{"formula": "HgMnSSe", "sg": "R3m, rhombohedral", "case": "on the lattice of CdMnSSe", "xc": "PBEsol", "magnetization M [μB per atom]": 0.92}
{"formula": "zirconium rhodium aluminum antimonide Zr2Rh4AlSb", "sg": "R-3m, rhombohedral", "xc": "r2SCAN", "unit-cell parameter a [Å]": 4.485, "unit cell dimension c [Å]": 22.76, "mass per unit volume [g/cm^3]": 9.331, "nearest-neighbor distance averaged over all atoms [Å]": 2.648}
{"formula": "antimony selenide", "case": "2D form", "xc": "PBE", "CBM depth below vacuum [eV]": 4.46}
{"formula": "CrHfCN", "sg": "Cm, monoclinic", "xc": "WC", "remark": "doubtful: it includes the strain energy of another functional's geometry", "ΔEf [eV atom⁻¹]": -0.81}
{"formula": "ScPt intermetallic", "sg": "Pm-3m, cubic", "case": "on the lattice of ScAg", "xc": "revPBE", "remark": "doubtful", "D(E) averaged from about 0.2 eV below to about 0.2 eV above EF [states/eV per atom]": 0.620, "mean Fermi velocity ⟨vF⟩ [10⁵ m/s]": 7.327}
{"formula": "barium titanium tin oxide Ba2TiSnO6", "sg": "P4/mmm, tetragonal", "case": "-0.5% biaxial strain in the (001) plane", "xc": "PBEsol", "mean atomic volume [Å³ per atom]": 13.3}
{"formula": "ordered Ba0.5Ca0.5ZrO3", "sg": "I-42m, tetragonal", "xc": "PBEsol", "orientationally averaged effective hole mass (harmonic average) [m0]": 1.276}
{"formula": "tantalum niobium nitride Ta5NbN6", "sg": "Cm, monoclinic", "xc": "PET-MAD-S 1.6 (machine-learned potential)", "arithmetic mean of the Voigt and Reuss shear moduli [GPa]": 169.5, "VRH Young's modulus [GPa]": 421.1}
{"formula": "Zr2CO", "sg": "R-3m, rhombohedral", "case": "at 7.5 GPa", "xc": "revPBE", "D(E) averaged from about 0.2 eV below to about 0.2 eV above EF [states/eV per atom]": 0.287, "mean Fermi velocity ⟨vF⟩ [10⁵ m/s]": 7.062}
{"formula": "ordered Si0.5Ge0.5", "sg": "Pm, monoclinic", "case": "+2% biaxial strain in the (001) plane", "xc": "PBE", "longest Si–X distance (X = first-shell neighbor) [Å]": 2.475, "(001) out-of-plane strain [%]": -0.618}
{"formula": "Zr4SSe6Te", "sg": "P3m1", "case": "-0.5% biaxial strain in the (0001) plane", "xc": "PBE+D3(BJ)", "D(E) averaged from about 0.4 eV below to about 0.4 eV above EF [states/eV per atom]": 0.184, "ΔE vs. the undeformed cell [meV per atom]": 0.451, "avg. in-plane stress (+ = tension) [GPa]": -0.627}
{"formula": "BiSbTe3", "sg": "R3m", "xc": "r2SCAN+D4", "mean atomic volume [Å³ per atom]": 34.2}
{"formula": "In2GaYN4", "sg": "Pm", "case": "at 3 GPa", "xc": "PBEsol", "orientationally averaged effective hole mass (harmonic average) [m0]": 1.833}
{"formula": "TiWRuPt", "sg": "P4mm", "xc": "PBE", "ΔEf [eV atom⁻¹]": -0.30}
{"formula": "Bi3SbTe6", "sg": "R3m", "xc": "SevenNet-0+D3(BJ) (machine-learned potential)", "mean atomic volume [Å³ per atom]": 33.0}
{"formula": "ordered Ba0.5Sr0.5TiO3", "sg": "I4mm, tetragonal", "case": "+2.4% biaxial strain in the (001) plane", "xc": "r2SCAN", "unit-cell parameter a [Å]": 5.722, "unit cell dimension c [Å]": 7.808, "mass per unit volume [g/cm^3]": 5.413, "nearest-neighbor distance averaged over all atoms [Å]": 2.137, "shortest O–neighbor distance in the first coordination shell [Å]": 1.920, "longest O–X distance (X = first-shell neighbor) [Å]": 2.023}